DFT results

WC gives MoSi2-type Au2Al (I4/mmm) (at 8 GPa) a mean density of states in a window of roughly ±0.2 eV centred on E_F of 0.230 states/eV per atom and an average Fermi velocity of 11.62 10⁵ m/s.

LDA predicts that Ni3Pd3FeMn (No. 99) ((001) plane strained biaxially by -0.5%) has a mean density of states in a window of roughly ±0.2 eV centred on E_F of 0.749 states/eV per atom, a DOS spin polarization near E_F of -30.47 % and a maximum local spin moment of 3.494 Bohr magnetons.